First-principles data

| Compound | Symmetry | Case | Theory | Remark | Result |
|---|---|---|---|---|---|
| Al | Fm-3m | free-standing 3.91 nm thick (111) film, 17 monolayers | PBEsol on rescaled r2SCAN geometries | this method missed its lab check on elements' work functions | work function 4.11 eV |
| RuAl(001)/BaTiO3(001)/RuAl(001) capacitor (P4mm film, Ru-terminated electrodes) under short-circuit boundary conditions | - | thickness 17 cation planes, terminated by BaO, RuAl in the CsCl structure strained to match the ferroelectric, abrupt junctions, single-domain state, plane 1 at the interface that P points away from | r2SCAN+rVV10 | not checked against measurements; the electrode is strained by up to 5.9% | out-of-plane polar cation-anion offset in cation plane 1 0.31 Å; out-of-plane polar cation-anion offset in cation plane 2 0.10 Å; out-of-plane polar cation-anion offset in cation plane 3 0.14 Å; out-of-plane polar cation-anion offset in cation plane 4 0.13 Å; out-of-plane polar cation-anion offset in cation plane 5 0.12 Å; out-of-plane polar cation-anion offset in cation plane 6 0.13 Å |